## Al2CoCu2Ru (space group Fmm2)
HSE results
volume: 13.4 Å³/atom

## ordered Mg0.125Hg0.875O (space group Cm)
SevenNet-l3i5 (machine-learned potential) results
lowest optical phonon at the zone centre (negative if imaginary): -25.74 cm⁻¹

## Cd3HgTe4 (space group Pmm2)
HSE results
lattice constant a: 4.643 Å
lattice constant b: 9.281 Å
lattice constant c: 6.560 Å
density: 6.157 g/cm³
mean distance to the nearest neighbour: 2.841 Å

## S3Sr2 (space group P-1)
HISS results
calculated smallest direct gap: 3.014 eV

## Hf3Si4Ta3 (space group Amm2), +1% [100] uniaxial strain
OFR2 results
calculated band gap: 0.00 eV

## BiSc2Se3Y2 (space group Cmmm)
vdW-DF-cx results
volume: 23.5 Å³/atom

## ordered Ti2Sn0.5Si0.5C (space group P-6m2)
r²SCAN results
volume: 13.9 Å³/atom

## CoPt7 (space group Fm-3m), +1% biaxial strain parallel to (001)
MEAM (force field) results
volume: 14.8 Å³/atom

## As2B5N3 (space group Cm), +2% biaxial strain parallel to (001)
HSE results
calculated band gap: 0.94 eV

## B2NSb, sheet, +2.25% biaxial strain in its plane
GGA-PBEsol results
remark: without LO-TO splitting
highest zone-center phonon: 1085 cm-1

## CoIn4 (space group Im-3m)
r²SCAN results
formation energy: 0.00 eV/atom

## Ti2GeN (space group R-3m)
GGA-PBEsol results
elastic constant C13: 120.7 GPa
elastic constant C33: 298.4 GPa
elastic constant C44: 41.81 GPa
Poisson's ratio (Hill average): 0.359
longitudinal speed of sound in a polycrystal: 6.407 km/s
transverse speed of sound in a polycrystal: 3.002 km/s